{"formula": "Cs5AuO2Se", "sg": "P4/mmm", "xc": "SevenNet-0 (machine-learned potential)", "E_form [eV per atom]": -1.0}
{"formula": "L21 TiPd2In", "xc": "LAK", "E_form [eV per atom]": -0.5}